TiMoAl₄ (space group P2/m, #10)
functional: PBE
shortest interatomic distance: 2.629 Å

CsCl-type LaHg (space group Pm3̄m, #221)
functional: PBE
direction-averaged Drude plasma frequency: 4.506 eV
directionally averaged resistivity–mean free path product: 11.03 10⁻¹⁶ Ω m²

TiNbCo₃Al₃ (space group R3̄m, #166), manganese-on-cobalt substitution (Mn_{Co}), 1 of 12 replaced
functional: PET-OMat-S (machine-learned potential)
ΔE_sub: 0.18 eV

Ga6AlInN8 (space group Cm)
functional: MACE-MPA-0+D3(BJ) (machine-learned potential)
mean atomic volume: 11.8 Å³ per atom